First-principles data

PtTi2Te4 (P21/m) | r2SCAN+rVV10 | volume 26.1 Å³ per atom
AgHg2InTe4 (I-4), (103) surface | r2SCAN+rVV10 | E_surf 0.38 J/m²
ZrTa2O7 (C2/c) | r2SCAN meta-GGA | volume 12.3 Å³ per atom
TaNiAs (Pnma) | r2SCAN meta-GGA | modulus of rigidity (G) 75 GPa | elastic modulus 200 GPa
Pr2ZnIn (Fm-3m) | r2SCAN meta-GGA | mass density 6.87 g/cm^3 | decomposition energy (negative if stable) 27 meV/atom | density of states at the Fermi level 0.93 per eV per atom
Ba3Sr2La10Al6Mo4O35 (Immm) | r2SCAN meta-GGA | formation energy from the elements -3.21 eV/atom
Li4NbO5 (P-1) | r2SCAN meta-GGA | volume 9.3 Å³ per atom
SrLaCrRuO6 (P2) | r2SCAN meta-GGA | formation energy from the elements -2.60 eV/atom